Q: What does ωB97X-D3(BJ) give for gaseous MoH2Cl⁺ (quintet, rearranged, cation of: chlorodihydridomolybdenum)?
A: The net Hirshfeld charge on the Mo atom is 0.90 e, the Hirshfeld atomic charge of each H is 0.10 e, the net Hirshfeld charge on the Cl atom is -0.09 e, the Mo Hirshfeld spin population is 3.69, the Hirshfeld atomic spin population of each H is 0.05 and the Cl Hirshfeld spin population is 0.21.

Q: What does rev-vdW-DF2 give for the tungsten (110) surface with adsorbed CHC (1.14 nm² cell)?
A: The work function at a coverage of 3.5 per nm² is 4.50 eV, the Bader net charge per adsorbed species (mean) at 3.5/nm² is -1.45 e, the work function at a coverage of 4.4 per nm² is 4.49 eV, the Bader net charge per adsorbed species (mean) at 4.4/nm² is -1.41 e, the work function at a coverage of 5.3 per nm² is 4.39 eV and the Bader net charge per adsorbed species (mean) at 5.3/nm² is -1.38 e.

Q: What does r2SCAN+rVV10 give for the band of the S-H stretch of SH bonded to three Zn (2 modes per cell) on (110) face of zinc-blende ZnS covered with one H2S per outermost zinc atom, with one in three molecules dissociated into SH and H (1.2 nm² cell)?
A: The intensity-weighted centroid of the harmonic frequencies is 2566 1/cm, the Morse-estimated fundamental ν01 is 2444 1/cm and the harmonic wavenumber ν̃ of the deuterated analogue (D instead of H) is 1843 1/cm.

Q: What does transition-state theory on rev-vdW-DF2//r2SCAN+rVV10 give for the reaction SiH4 → SiH3* + H* (dissociative adsorption) on bare TiN(100) surface (1.16 nm² cell) (remark: r2SCAN+rVV10 missed its lab check on barriers; its electronic state is in doubt)?
A: The log10 r (r in s⁻¹ per free site), from the gas phase at 1 Torr and 100 °C is -1.8, the log10 r (r in s⁻¹ per free site), from the gas phase at 1 Torr and 200 °C is -0.8, the log10 r (r in s⁻¹ per free site), from the gas phase at 1 Torr and 300 °C is -0.1, the log10 r (r in s⁻¹ per free site), from the gas phase at 1 Torr and 400 °C is 0.4, the log10 of the rate constant in s⁻¹ from the adsorbed state at 100 °C is 4.6 and the log10 of the rate constant in s⁻¹ from the adsorbed state at 200 °C is 6.4.

Q: What does r2SCAN+rVV10 give for polar orthorhombic (Pca21) ZrO2 with uncompensated vacancies on 1.56% of the O sites (stress-free, Zr32O63 cell)?
A: The mean Born effective charge on Zr atoms is 5.34 e and the mean Born effective charge on O atoms is -2.71 e.

Q: What does RPBE give for diffusion of the interstitial O along the Σ3 (111)[1-10] symmetric tilt grain boundary in CsCl-type RhAl (remark: not checked against measurements)?
A: The ΔEm ([1-10]) is 0.38 eV, the ΔEm ([11-2]) is 0.38 eV, the migration barrier along the easiest direction, referenced to bulk is 0.01 eV and the migration barrier in the easiest direction minus the bulk's, plus the segregation energy is -1.13 eV.

Q: What does scalar-relativistic r2SCAN give for an isolated system of one neutral technetium atom and one neutral tin atom (lowest electronic state found, classical scattering by the repulsive part of the potential, Sn striking Tc at rest, by laboratory energy) (remark: not checked against measurements)?
A: The nuclear stopping cross-section εn at an incident energy of 221 eV is 582 eV Å², the nuclear stopping cross-section εn at an incident energy of 664 eV is 1110 eV Å², the nuclear stopping cross-section εn at an incident energy of 2212 eV is 2060 eV Å² and the nuclear stopping cross-section εn at an incident energy of 6637 eV is 3380 eV Å².

Q: What does HISS give for interstitial H in amorphous In-Ga oxide (In:Ga = 1:5) (remark: a learned potential made the glass; not checked against measurements)?
A: The inter-site standard deviation of the lowest single-step proton migration barrier between O atoms, charge +1 is 0.40 eV.

Task: estimate the r2SCAN-D4//ωB97X-D3(BJ) result for WF6 + HCl → WClF5 + HF (gas-phase protonolysis) (remark: the same calculation in ωB97M-V missed its lab check on transition metals' reaction enthalpies).
Answer: ΔH_rxn at 298 K 40.6 kJ/mol

Q: What does r2SCAN+rVV10 give for an F atom (bonded to Mo; 3.0 Å above the adsorbate-free surface's top heavy atom) of intact adsorbed MoF6 on bare, unpassivated NiSi(010) (space group No. 62, Pnma setting, b shortest) (coverage 0.89 per nm²) (remark: the thin slab distorts; the surface is metastable, as it has a lower form; partly dissociated, with a bond stretched by over 18%; at best metastable, as a reacted form is lower)?
A: The r(F-Mo) is 1.86 Å.

Q: What does r2SCAN on r2SCAN+rVV10 geometries give for a Sn atom (in C4H12N2Sn; bonded to 2 N, and to 2 Cl of the surface) of reacted Sn(NMe2)4 (split into C4H12Cl2N2Sn (with Cl2 from the slab, with no bond to the surface) and 2 × C2H6N (on Si)) on Si(100)-(2×1), with one Cl on each dimer atom (coverage 0.85 per nm²) (remark: other products may be lower; less sure, as electrons probably drifted into a level that the hole pulls down)?
A: The Bader charge on Sn in the core-hole state, including the charge of the hole is 2.18 e and the gain in QTAIM electron population of the adsorbate due to the core hole (exaggerates the charge transfer) is 0.43.

Q: What does ωB97M-V//ωB97X-D3(BJ) give for formation of the O⁺ fragment ion from gaseous COF2⁺ by neutral loss of CF2 (remark: not checked against measurements)?
A: The ΔE of dissociation at 0 K is 7.71 eV.

Q: What does r2SCAN give for a nitrogen-for-oxygen substitution in monoclinic hafnium dioxide (space group P21/c) (on the O site with 3 Hf neighbours at a mean 2.08 Å, net spin 1 μB at charge 0 and 0 μB at charge -1, in a metastable form at charge -1) (remark: one charge is never the lowest (negative U))?
A: The mass-weighted structural difference ΔQ = (Σ mi ΔR_i²)^½ between charge states 0 and -1 is 2.71 amu^½ Å and the maximum atomic displacement between charge states 0 and -1 is 0.13 Å.

Task: estimate the ωB97M-V//r2SCAN+rVV10 result for (tert-butyl)(dimethylamino)dimethylsilane adsorbed on amorphous Al2O3 with 7.2 OH/nm² (1.11 nm² cell) (remark: not checked against measurements; one patch of a glass that a learned potential made; the slab has a lower form).
Answer: adsorption energy for molecular (undissociated) adsorption, negative if favourable -1.10 eV

Task: estimate the ωB97M-V/SMD//B3LYP-D4 result for acid hydrolysis of the Si–N bond of Si(OH)2-NH in the Si(OH)2NH(SiH2NH)2 ring (silicon nitride cluster model) with H3O⁺ in aqueous solution (3 further explicit waters, etchant at 1 mol/L, associative path) (remark: this method missed its lab check).
Answer: ΔG(separated reactants → reactant complex) at 25 °C 16.6 kJ/mol, activation free energy from the separated reactants to the first transition state (Si–O bond formation) at 25 °C 31.8 kJ/mol, relative Gibbs energy of intermediate 1 (adduct, 25 °C, separated reactants = 0) 21.5 kJ/mol, second-intermediate free energy referenced to the free reactants (adduct, 25 °C) 44.9 kJ/mol and G_rel of the product complex (25 °C, reference: infinitely separated reactants) -47.7 kJ/mol

Q: What does DD-PBE0 give for O_i defect in amorphous In-Ga-Zn oxide, cation ratio In:Ga:Zn = 1:1:2 (at a site where it rests at charge 0 as a peroxide ion, with O bonded to Ga at 1.94 Å, Zn at 1.98 Å, Zn at 2.24 Å, and O bonded to Zn at 2.09 Å, Zn at 2.22 Å) (remark: a learned potential made the glass; not checked against measurements, and a related check on crystals missed; one site in one model)?
A: The (0/2−) thermodynamic transition level below the conduction band edge is 1.53 eV and the (0/2−) thermodynamic transition level above the valence band edge is 1.92 eV.